Al₂W₃Si₄ (space group C2); r2SCAN; average distance from the W site to its 10 nearest neighbors 2.660 Å
Al₃CuIrW (space group P2/m); PBEsol; average distance from the W site to its 10 nearest neighbors 2.616 Å